{"formula": "cubic NaBr (100) on a rhombohedral TlBiS2 (0001) substrate, lattice match 2", "xc": "r2SCAN+rVV10 with HSE06 band edges", "band offset VBM(film) − VBM(substrate) [eV]": -2.77, "band offset CBM(film) − CBM(substrate) [eV]": 2.17}
{"formula": "rock-salt HfC", "sg": "Fm-3m", "xc": "r2SCAN+rVV10", "heat of formation [eV per atom]": -1.12, "experiment": "formation enthalpy = -55 kcal/mol (cubic face-centered)"}
{"formula": "Os3Ti on amorphous ZrO2", "xc": "DFT (r2SCAN)", "remark": "a learned potential made the glass", "work function of the separated electrode [eV]": 4.04, "unrelaxed work of adhesion [J m-2]": 3.28}
{"formula": "cubic Ba3SnO (110) on cubic TiW (110) [bcc (110)]", "xc": "r2SCAN+rVV10", "interfacial work of separation [J m-2]": 1.26, "shortest interatomic distance across the interface [Å]": 2.81, "Φ(film) − Φ(substrate) [eV]": -2.89}
{"formula": "hexagonal Nd (0001) on hexagonal AlN (0001)A, lattice match 2", "xc": "r2SCAN+rVV10", "remark": "this method failed a lab check: work of separation", "interfacial work of separation [J m-2]": 3.14}
{"formula": "hexagonal Ru (10-10) on rhombohedral InF3 (10-14)", "xc": "r2SCAN+rVV10", "remark": "this method failed a lab check: work of separation", "interfacial work of separation [J m-2]": 1.45}
{"formula": "Sc2TiV5Mo4B8C4", "sg": "Cmmm, No. 65", "xc": "DFT (r2SCAN)", "net magnetization [Bohr magnetons per atom]": 0.00}
{"formula": "In0.875Ga0.125As0.4375P0.5625/In0.3125Al0.6875As0.875P0.125 on InP(001)", "xc": "HSE06 with spin–orbit coupling", "band offset VBM(first layer) − VBM(second layer) [eV]": 0.0992, "calculated band gap E_g of the first layer [eV]": 0.939}
{"formula": "cubic SrF2 (110) on a cubic BaSnO3 (110) substrate", "xc": "r2SCAN+rVV10 with HSE06 band edges", "band offset VBM(film) − VBM(substrate) [eV]": -2.13, "band offset CBM(film) − CBM(substrate) [eV]": 4.35}
{"formula": "F-43m AgI(110) on F-43m CdTe(110)", "xc": "r2SCAN+rVV10 with HSE06 band edges", "band offset VBM(film) − VBM(substrate) [eV]": -0.337, "band offset CBM(film) − CBM(substrate) [eV]": 0.647}
{"formula": "hexagonal Ti2AlC (0001) on cubic GaAs (111)B", "xc": "r2SCAN+rVV10 with HSE06 band edges", "remark": "this method failed a lab check: a barrier's change between two metals on one substrate", "electron Schottky barrier [eV]": 0.772, "hole Schottky barrier [eV]": 0.533}
{"formula": "Fm-3m NaI(100) on I-42m Cu2CdSnTe4(001)", "xc": "r2SCAN+rVV10 with HSE06 band edges", "band offset VBM(film) − VBM(substrate) [eV]": -1.86, "band offset CBM(film) − CBM(substrate) [eV]": 2.10}